* hexagonal ordered ZnS0.5Se0.5 [P6_3mc, No. 186], +3% biaxial strain in the (0001) plane: HSE06@PBE theoretical band gap 2.28 eV